Formula	Space group	Method	Remark	Result
GdWO4Cl	C2/m, no. 12	r²SCAN	-	Weiss constant θ -0.42 K
Mn5V(PO4)6	P1, no. 1	r²SCAN+U	-	shortest P–O bond length 1.49 Å; shortest Mn–O bond length 1.85 Å; shortest V–O bond length 1.85 Å
Sr3Pd3Sb	Cmcm, no. 63	r²SCAN	-	bandgap calculated with spin–orbit coupling (SOC) 0.00 eV
LiIrCdH6	F-43m	HSE06	-	calculated bandgap energy 4.42 eV
Sc5Ga2Te	I4/mcm, no. 140	r²SCAN	metallic, and in good metals electrons carry most of the heat	bulk modulus divided by modulus of rigidity 1.77; longitudinal sound velocity 5.28 km s⁻¹; transverse sound velocity 3.00 km s⁻¹; average speed of sound 3.34 km s⁻¹; Debye temperature θD 357 K; theoretical minimum κL 0.81 W/(m·K)
MgVSiO5	P1, no. 1	r²SCAN+U	-	electron band mass 4.90 m_e
C28H24Cu2N6O12	P-1, no. 2	r²SCAN+rVV10	-	VB1–VB2 splitting in the spin channel of the VBM 0.06 eV
Hf2Ni5Cu2	C2/m, no. 12	r²SCAN	-	worst-axis resistivity scaling figure of merit ρ0 × λ 27.6 ×10⁻¹⁶ Ω m²